BeGaAlO4 (space group Pnma) by MPB, on r2SCAN with the gap of HSE06 → shortest wavelength at which a waveguide's dispersion is anomalous 526 nm
ZnAl<sub>2</sub>SiN<sub>4</sub> (space group Pmn2<sub>1</sub>), gap: G0W0 by MPB, on r2SCAN with the gap of G0W0 from r2SCAN → shortest wavelength at which a waveguide's dispersion is anomalous 522 nm
Hf4TiSn3O16 (space group P2) by MPB, on r2SCAN with the gap of HSE06 → shortest wavelength at which a waveguide's dispersion is anomalous 573 nm